First-principles data

| compound | space group | case | method | average outward displacement of the defect's nearest neighbors [Å] | maximum host-atom displacement [Å] |
|---|---|---|---|---|---|
| lithium zinc niobate (LiZnNbO4) | P4122, no. 91 | Li_Nb×, 28-atom simulation cell | DFT (PBEsol) | 0.018 | 0.342 |
| In3GaN4 | Pm | neutral Ga vacancy, 32-atom cell | DFT (PBE) | 0.374 | 0.446 |
| CaLaCd2 | Fm-3m, no. 225 | La_Cd×, 32-atom simulation cell | r2SCAN meta-GGA | 0.129 | 0.204 |
| Hf2SnGeO8 | Cmmm, no. 65 | Vac_O× (next to 1 Ge and 2 Hf), 24-atom simulation cell | r2SCAN meta-GGA | -0.158 | 0.626 |
| Ru2FeSn | Fm-3m | neutral Ru vacancy, 32-atom cell | DFT (PBEsol) | -0.087 | 0.159 |
| Ti3IrSi4 | Pmc21, no. 26 | Vac_Ti× (site 3 of 3), 32-atom simulation cell | DFT (PBE) | -0.120 | 0.193 |
| rock salt NaCl | Fm-3m, no. 225 | Vac_Na×, 32-atom simulation cell | DFT (PBEsol) | 0.085 | 0.085 |
| ThGa | Pnma, no. 62 | Vac_Th× (site 2 of 2), 32-atom simulation cell | r2SCAN meta-GGA | -0.012 | 0.057 |
| CuInAl4S8 | R3m | neutral S vacancy (next to 3 Al and 1 In), 28-atom cell | DFT (PBE) | -0.117 | 1.354 |
| ordered In0.25Ga0.75N | Pm, no. 6 | Vac_N× (site 4 of 4), 32-atom simulation cell | DFT (PBE) | -0.068 | 0.221 |
| CoPdTe4 | P2/m, no. 10 | Pd_Co×, (001) biaxial strain ε = -1.6% (a {10-10} plane of the underlying hexagonal structure), 24 atoms per cell | DFT-LDA | 0.145 | 0.160 |
| ordered Mo0.5W0.5O3 | P4mm, no. 99 | Vac_O× (next to 1 Mo), 32-atom simulation cell | DFT (PBE) | 0.496 | 0.496 |
| rock salt strontium monoselenide | Fm-3m, no. 225 | Vac_Se×, 32-atom simulation cell | r2SCAN meta-GGA | -0.013 | 0.013 |
| TiNb2AlC2 | P3m1, no. 156 | Vac_Nb× (site 1 of 4), 48-atom simulation cell | DFT (PBEsol) | -0.025 | 0.090 |
| Mg5ZnO6 | Cmmm | neutral Mg vacancy (site 2 of 3), 24-atom cell | r2SCAN meta-GGA | 0.104 | 0.130 |
| Mg2CdZnO4 | Cm, no. 8 | Mg_Cd×, 32-atom simulation cell | r2SCAN meta-GGA | -0.175 | 0.199 |